crystal & symmetry & method & volume [Å³ per atom] \\
\hline
ZrMgN$_{2}$ & R$\bar{3}$m, #166 & PBEsol & 11.3 \\
In4BNP4 & R3m & PET-OMAD-S (machine-learned potential) & 20.4 \\